Task: estimate the r2SCAN+rVV10 result for the reaction La-O + H2O → La-OH + H-O of one molecule with one La-O bond in amorphous La2Si2O7 (mean over 3 typical bonds) (remark: barely checked against measurements; a learned potential made the glass; probably about 0.2 eV too low, to judge by coupled cluster on molecules; the search is unsure in glasses with a metal; many such bonds gave no path; at some sites the attacked bond doesn't fully break; at some sites a higher saddle may lie on the way).
Answer: E(TS) − E(free molecule) − E(empty glass) 0.22 eV

Q: What does r2SCAN+rVV10//rev-vdW-DF2 give for CHCHCHCHC adsorbed on Si-terminated C54-TiSi2(111) (remark: the same calculation in rev-vdW-DF2 missed its lab check; the surface itself rearranges)?
A: The E_form using CH4 gas and H2 gas as references is 6.40 eV.